Calculated properties

Crystal; Symmetry; System; Method; Remark; Result
triclinic HfZrO4 (hafnium zirconate); P-1; C_Zr, atomically ordered alloy; r2SCAN with HSE06 band edges; "a charge may not be stable; the carriers may be the host's own; the host's gap may be too narrow; the carriers probably lie mostly on the host's atoms"; "transition level above valence band (+4/+3) 0.11 eV; transition level below conduction band (+4/+3) 5.27 eV"
wurtzite GaN; P63mc; Ta on Ga's site; HSE; "spin-orbit coupling matters here, and is left out; less sure for a partly filled d or f shell; the host's gap may be too narrow"; "transition level above valence band (+2/+1) 3.00 eV; transition level below conduction band (+2/+1) 0.21 eV"
zinc-blende InP; F-43m; interstitial B; G0W0@r2SCAN + r2SCAN+rVV10 relaxation energies; "a lower state may be missing; not converged with the cell's size; not checked against measurements"; transition level above valence band (+1/0) 1.40 eV
4H-SiC; P63mc; interstitial W, in its lowest form at each charge; HSE; not checked against measurements; "transition level above valence band (+2/+1) 1.14 eV; pressure coefficient of the transition level's height above the valence band (+2/+1) -2 meV/GPa; pressure coefficient of the transition level's depth below the conduction band (+2/+1) 5 meV/GPa"